First-principles data

wurtzite GaN, complex of a vacancy on the Ga sublattice and a substitutional Si impurity at the Ga site, charge 0, spin 1, about C1 symmetry, nucleus: N with 3 Ga at 1.91 to 1.93 Å, 3.6 Å from the atom with the most spin
functional: DD-PBE0 on HSE06 geometries
remark: the ground state is unsure
a$_{iso}$(¹⁴N): 16.9 MHz
¹⁴N anisotropic hyperfine constant b (A∥ = a + 2b): 18.6 MHz
¹⁴N quadrupole coupling constant e²qQ/h: 3.90 MHz
net unpaired spin inside the atomic Voronoi polyhedron: 0.814 electrons